Crystal  Symmetry  System  Method  Remark  Result
Ni2LuSi2  I4/mmm  -  PET-OMAD-S (machine-learned potential)  -  volume per atom 14.1 Å³ per atom
Ge2SiC  Pmm2  +2% strain along the [010] axis, no transverse cell relaxation  PET-MAD-S 1.6 (machine-learned potential)  doubtful: it relaxed to a cell whose proportions differ from the given one's by over 8%  lowest zone-center optical phonon frequency (negative if imaginary) 144.9 cm^-1
SrTi2SnS6  P4/mmm  at 4 GPa  PBEsol  -  volume per atom 19.8 Å³ per atom
ZnCd2S2Se  I-4m2  (001) in-plane biaxial strain of -0.5%  LDA  -  volume per atom 23.2 Å³ per atom
MoSeTe  Pm  -  HSE06@PBE  -  computed energy gap 1.09 eV
CdSbSnI  Pmmn  at 1 GPa  PBE+D3(BJ)  -  longest Sn bond length in the first coordination shell 3.430 Å; volume change -2.918 %
MnSeO4  Cmcm  -  PBEsol  not the ground state  magnetic moment per atom 0.83 Bohr magnetons per atom
Ni3Pd6Rh3Sc4  P-6m2  -  PBE  -  volume per atom 15.2 Å³ per atom
GaIn5Sb6  Pm  uniaxially strained by +1.2% along [010]  PBEsol  -  longest In bond length in the first coordination shell 2.850 Å; strain averaged over the two transverse directions -0.352 %
Ga6P3As2Sb  Cm  -  PBEsol  -  shortest P nearest-neighbour distance 2.343 Å; longest P bond length in the first coordination shell 2.414 Å
MoWS4  P-6m2  +1.5% strain along the [0001] axis, no transverse cell relaxation  r2SCAN+D3(BJ)  without LO-TO splitting  maximum zone-center phonon frequency (no LO-TO splitting) 473 cm^-1
Sn2CGe  P-4m2  3 GPa  PET-OMAD-S (machine-learned potential)  -  lowest zone-center optical phonon frequency (negative if imaginary) 76.41 cm^-1